At the RPBE//rev-vdW-DF2 level, Si(CH3)(N(C(CH3)(NCH3))(CH3)) adsorbed on Co(0001) (remark: the same calculation in rev-vdW-DF2 missed its lab check) shows a formation energy relative to CH4(g), NH3(g), SiH4(g) and H2(g) of 5.30 eV.